Calculated properties

SiBi4Se7 in P-3m1, Ge_Bi center (site 1 of 2), 1 of 12 replaced by hybrid DFT (HSE06) → theoretical gap between filled and empty levels 0.000 eV, largest spin moment on one atom 0.051 μB
alpha-Nb2C in Pnma, Bi_Nb center (site 2 of 2), 1 of 16 replaced by DFT (r2SCAN) → density of states within about 0.4 eV of the Fermi level 0.387 states/eV per atom
Sc2NiIn2Sn4 in Cmmm by HISS → theoretical band gap 0.0 eV
Sc3Zn4Al2(010) slab in C2/m, 8.6 Å slab by BEEF-vdW → work function 4.3 eV
ordered Ba0.5Sr0.5V2MoO8 in C2/m by DFT-PBEsol → largest spin moment on one atom 1.096 μB
Ta8AgAu3 in P1 by HSE12s (remark: doubtful: it includes the strain energy of another functional's geometry) → energy of mixing from Ta2Au and Ta2Ag in the C2/m structure -0.619 meV/atom
TiSn4S8Se2 in C2/m, sheet, 1 layer by r2SCAN+D3(BJ) → energy of formation -0.6 eV per atom
ordered W0.4Mo0.6S0.4Se1.6 in Cm, isolated sheet, 2-layer-thick film by HSE12s → mean electron mass 0.42 electron masses
SnBiSbTe4 in P2/m, isolated sheet, 2-layer-thick film by r2SCAN+rVV10 → mean electron mass 0.11 electron masses
PtPd2Ge4 in P-1 by rMS-RPBEl → density of states within about 0.4 eV of the Fermi level 0.345 states/eV per atom
Pt2Cu3Al4 in P2/m, Co_Cu center (next to 5 Al, 2 Cu and 3 Pt), 1 of 12 replaced by DFT-PBEsol → substitution energy -0.2 eV
K2IrO4(001) slab in C2/m, 17.4 Å slab by DFT (LDA) → density of states within about 0.2 eV of the Fermi level 0.687 states/eV per atom
LaZrGe in P4/nmm, neutral Zr_La center, supercell size: 24 atoms by DFT-PBEsol → density of states within about 0.4 eV of the Fermi level 1.153 states/eV per atom
HfCoSi in P4/nmm by DFT (r2SCAN) → lattice constant a 3.705 Å, lattice constant c 6.322 Å, density 10.16 g/cm³, mean distance to the nearest neighbour 2.444 Å, shortest distance between two atoms 2.307 Å
Sc8C3Se4O in R-3m, neutral H_i center, supercell size: 32 atoms by DFT-PBEsol → density of states within about 0.4 eV of the Fermi level 0.295 states/eV per atom
Fe5Ge3 in P63/mcm, In substituting for Ge, 1 in 12 by PET-OMat-S (machine-learned potential) → substitution energy 1.3 eV